Simulation summary

According to PW91, InGaSSe [P3m1, #156] (+2.4% biaxial strain parallel to (0001)) has a calculated smallest direct gap of 0.272 eV.
At the HSE06@PBE level, Rb2Pd3Se4 [Fddd, #70] shows a calculated smallest direct gap of 1.803 eV.